bare TiO₂(110) in the rutile structure, ordered monolayer of the alcohol C8H18O (R-OH → RO* + H*, R = octyl, H* on a surface anion), 3.49 molecules per square nanometre, with 2 in the computational cell; rev-vdW-DF2 (remark: this kind of calculation missed its lab check; sensitive to the slab's thickness; such changes were mostly too negative; protons moved, so the layer isn't quite the equation's product); work function shift relative to the uncoated surface, from the vacuum potential step in the absence of band bending: -1.65 eV
amorphous In-Zn-O with In:Zn = 2:1, In atom (bonded to 5 O at 2.09 to 2.24 Å), quenched sample no. 5, free of defects; r2SCAN (remark: such values missed their lab check, which had only other elements; a learned potential made the glass); ¹¹⁵In NQCC (C_Q): 187 MHz; asymmetry parameter of the nuclear quadrupole interaction: 0.57
zircon-type ZrSiO₄, Y replacing Zr complexed with La replacing Zr, charge 0, spin 1, about C1 symmetry, nucleus: O with 1 Si at 1.65 Å and 2 Zr at 2.18 to 2.30 Å, 2.27 Å from the atom with the most spin; DD-PBE0 on HSE06 geometries (remark: the defect's images may have set the spin's place); Fermi contact hyperfine coupling a_iso of ¹⁷O: -25.5 MHz; A_dip(¹⁷O) (A∥ = A_iso + 2A_dip): -25.4 MHz; electric quadrupole interaction constant eQV_zz/h of O-17: 3.69 MHz; net spin within the atom's Voronoi cell: 0.303 electrons
HfZrO4 in Pc, C on O's site next to W on Hf's site, polar orthorhombic phase, Hf and Zr in alternate (001) planes, charge +1, spin 1/2, on the O site with 2 Hf and 1 Zr at a mean 2.11 Å, about C1 symmetry, nucleus: O with 1 W at 2.07 Å, 1 Hf at 2.08 Å and 1 Zr at 2.22 Å, 2.6 Å from the atom with the most spin; PBEsol on HSE06 geometries (remark: this charge is never the stable one); Fermi contact hyperfine coupling a_iso of ¹⁷O: -7.27 MHz; A_dip(¹⁷O) (A∥ = A_iso + 2A_dip): -13.0 MHz; electric quadrupole interaction constant eQV_zz/h of O-17: -2.57 MHz; net spin within the atom's Voronoi cell: 0.083 electrons
near-interface V_N–F defect in the HfO₂/GaN(0001) stack, at a depth of 1.5 Å in GaN, measured from interface 1 between its Ga face (0001) and HfO₂; HSE06 (remark: one site in one model; the defect moves or rebonds away from this site; includes a wider rearrangement of the stack; its depth differs with its charge; not checked against measurements); fluorine binding energy (> 0 if bound) relative to the interstitial 5.1 Å within GaN, EF at the CBM of GaN: 1.63 eV
the reaction cyclo[CH(O)CHCHCHCHCH]* → C6H6* + O* on Ir(100); r2SCAN+rVV10//rev-vdW-DF2 (remark: not checked against measurements); ΔE_rxn (species adsorbed separately): -1.18 eV
AlN(0001) with 0.75 F per top-layer Al atom, surface Al atom (bonded to 3 N; 2.0 Å below the adsorbate-free surface's top heavy atom) beside intact adsorbed HNMe2, coverage = 1.00/nm2; r2SCAN ΔSCF on r2SCAN+rVV10 geometries (remark: its lab check passed, but had no case like this; the slab has an unscreened polarization field; the slab's own field lowers the top's lines by roughly 0.55 eV against the substrate's; its calibration, in a metal, may not carry over; a bond of the surface opens); binding energy Eb of the aluminum 2p3/2 level with respect to the vacuum level of the surface without adsorbates (calibrated to one measured line): 80.68 eV
amorphous In-Zn oxide (In:Zn = 1:3), In atom (bonded to 5 O; 3.65 Å from the defect) at an O vacancy (charge +2; the missing O was bonded to 1 In and 4 Zn; nearest metals Zn at 2.0 Å, Zn at 2.1 Å, Zn at 2.3 Å, In at 2.4 Å and Zn at 3.0 Å); r2SCAN (remark: such values missed their lab check, which had only other elements; a learned potential made the glass; includes a lasting rearrangement of the glass; the sign means little, as η is near 1); ¹¹⁵In NQCC (C_Q): 127 MHz; asymmetry parameter of the nuclear quadrupole interaction: 0.93
monoclinic ZrO₂, N replacing O complexed with Mg replacing Zr, charge +2, at a 3-fold site of O, C1 symmetry, local vibrational mode: the highest of 2, mainly a stretch of O-N; HSE06 at r2SCAN's lattice (remark: its lab check passed, but had no case like this); ν_harm: 1262 cm^-1
θ-CuAl₂(101), Al/Cu-terminated, covered by an atomic F adlayer, supercell area of 1.41 nm²; rev-vdW-DF2; work function at a coverage of 0.7 per nm²: 4.80 eV; mean Bader charge per adsorbate at 0.7 per nm²: -0.89 e
amorphous InGaZnO_x (In/Ga/Zn molar ratio 1/3/6), O atom (bonded to 1 Ga and 3 Zn at 1.85 to 2.16 Å), quenched sample no. 5, free of defects; HSE06 on r2SCAN geometries (remark: such values missed their lab check; a learned potential made the glass); ¹⁷O quadrupolar coupling constant C_Q: 3.21 MHz
a shorted capacitor of tetragonal (P4mm) BaTiO3 (001) between Pt(001) electrodes, 17 cation planes thick, ending in TiO2, fcc Pt strained to fit the film, abrupt single-domain model, with Nb in place of all the outermost cations at its top interface, polarized toward the top interface; PBEsol on r2SCAN+rVV10 geometries (remark: not checked against measurements; a band edge may be pinned at the Fermi level; carriers spilled into the film in r2SCAN+rVV10, so barriers and fields reflect a pinned band edge, not the interface in the reference capacitor); change in electron barrier height at the top interface relative to the stoichiometric interface: 0.80 eV
4H-SiC in #186, Sc replacing Si complexed with B replacing Si, 4H, charge state -1, S = 1/2, hexagonal and quasi-cubic Si sites, approximately Cs symmetry; DD-PBE0 on HSE06 geometries; total spin-up minus spin-down population of the B atoms: 0.00 electrons; total spin-up minus spin-down population of the C atoms: 0.86 electrons; total spin-up minus spin-down population of the Sc atoms: 0.11 electrons; total spin-up minus spin-down population of the Si atoms: 0.04 electrons
bulk SnF4 in I4/mmm, etch reaction SnF4(s) + 2 CF3COOH(g) → SnF2(CF3COO)2(g) + 2 HF(g); r2SCAN+rVV10; overall reaction energy per atom removed: 1.79 eV
bare Al(111), ordered monolayer of the phosphonic acid C6H2F5O3P (R-PO(OH)2 → RPO3H* + ½ H2, R = pentafluorophenyl), 2.9 molecules per nm², 1 per cell; r2SCAN+rVV10 on rev-vdW-DF2 geometries (remark: not checked against measurements; a thicker slab binds a little more weakly); SAM formation energy per molecule vs the unfunctionalized surface and gas-phase precursor (negative if exothermic): -2.69 eV
β-Si₃N₄(0001) with 6.0 Si-H and 6.0 NH per nm², etch step (*N)2(*NH)SiH + HF(g) → (*N)2SiHF···*NH2 (HF adding across the Si-N back bond (to *NH)), cell area 1.50 nm²; r2SCAN+rVV10 (remark: this method missed its lab check on barriers); energy barrier from the adsorbed reactants to the transition state: 1.10 eV; transition state energy ETS referenced to the free reactants: 0.57 eV; Ea,rev: 0.59 eV
H_i defect in amorphous Al-Sn-Zn oxide, cation ratio Al:Sn:Zn = 1:2:4; HSE06 (relaxed in HSE06) (remark: a learned potential made the glass; not checked against measurements; the RPA puts such levels lower in energy); standard deviation of ε(+1/-1) across sites (hydride only for q = -1): 0.25 eV
2-atom Co cluster supported on TiN(111), where a full O layer sits in the lattice sites of the next N layer and one O in three bears H, lowest in energy among the heaped or upright isomers; r2SCAN+rVV10 (remark: an idealized termination); minimum Co-Co interatomic distance in the cluster: 2.15 angstrom; shortest adsorbate–O(surface) distance: 1.98 angstrom; overall charge state of the cluster from Bader charge analysis: 0.53 e; sum of the Hirshfeld spin moments of the cluster atoms: 4.6 Bohr magnetons; cluster–support adhesion energy, E_adh (gas-phase cluster fixed in the adsorbed geometry as reference, positive for binding): 2.15 eV
amorphous InGaZnO_x (In/Ga/Zn molar ratio 2/1/3), H atom (neighbours Zn at 1.69 Å (which has 3 O), In at 1.96 Å (5 O); nearest O at 2.78 and 2.80 Å) at an O vacancy holding one H (charge +1; as H on metal; the missing O was bonded to 1 In, 1 Ga and 1 Zn; nearest metals Zn at 1.9 Å, In at 2.2 Å, In at 3.0 Å, Zn at 3.1 Å and Zn at 3.1 Å); HSE06 on r2SCAN geometries (remark: such values missed their lab check, which had only other elements; a learned potential made the glass; includes a lasting rearrangement of the glass; the sign means little, as η is near 1); ²H quadrupolar coupling constant (C_Q): 0.035 MHz; asymmetry parameter of the nuclear quadrupole interaction: 0.96
[11̄0]-axis Σ11 (332) symmetric tilt CSL boundary with manganese solute atoms in body-centred cubic molybdenum, substitutional (Mo replaced), solute loading 1.07 atoms per nm²; PBEsol (remark: the functionals differ on the solute's moment); Mn dopant magnetic moment: 0.37 Bohr magnetons
bare tetragonal SrTiO3(001), SrO-ended, ordered monolayer of the sulfonic acid C12H26O3S (R-SO3H → RSO3* + H*, R = dodecyl, H* on a surface anion), 4.95 molecules per nm², 3 per cell; r2SCAN+rVV10 on rev-vdW-DF2 geometries (remark: this kind of calculation missed its lab check; such changes were mostly too negative); work function shift relative to the uncoated surface, from the vacuum potential step in the absence of band bending: 2.21 eV
elementary step Al(C₂H₅)Cl* + * → AlCl* + C₂H₅* on Al-terminated Ni₂Al₃(101̄1); harmonic transition-state theory on optB88-vdW//rev-vdW-DF2 (remark: the same calculation in rev-vdW-DF2 missed its lab check on barriers; the barrier may be too low, as DFT didn't follow the whole path); log₁₀ of the forward rate constant kf (s⁻¹) at 200 °C: 8.5; log₁₀ of the forward rate constant kf (s⁻¹) at 300 °C: 9.2; log₁₀ of the forward rate constant kf (s⁻¹) at 400 °C: 9.6; log10 of the reverse rate constant in s⁻¹ at 300 °C, per site at unit coverages: 5.1
the reactant complex of the gas-phase abstraction Nb((CH3)3CN)(N(CH3)2)3 + OH → Nb(CH3C(CH2)(CH3)N)(N(CH3)2)3 + H2O, doublet; PBE0-D3(BJ)//ωB97X-D3(BJ) (remark: not checked against measurements); enthalpy relative to the separated reactants at 298 K: -200.8 kJ mol⁻¹
amorphous Ga-Zn-O with Ga:Zn = 5:1, O atom (bonded to 3 Ga; 2.95 Å from the defect) at an O vacancy (charge 0; the missing O was bonded to 2 Ga and 1 Zn; nearest metals Ga at 1.2 Å, Ga at 1.6 Å, Zn at 2.5 Å, Ga at 3.1 Å and Ga at 3.3 Å); r2SCAN (remark: not checked against measurements; a learned potential made the glass; with the core hole its sign may differ); initial-state ΔBE(O 1s) vs. the O mean in the defect-free film: 0.43 eV; initial-state contribution to the O 1s binding energy shift, referenced to the same atom with no defect present: -0.25 eV